Ga1 N1, Mn–Sc defect pair (MnGa–ScGa), charge 0, spin 2, about Cs symmetry, nucleus: Mn with 4 N at 1.92 to 2.04 Å, part of the defect and with the most spin | DFT-HSE06 (remark: not checked against measurements) | quadrupole coupling eQVzz/h of ⁵⁵Mn: 60.5 MHz | field-gradient asymmetry η: 0.82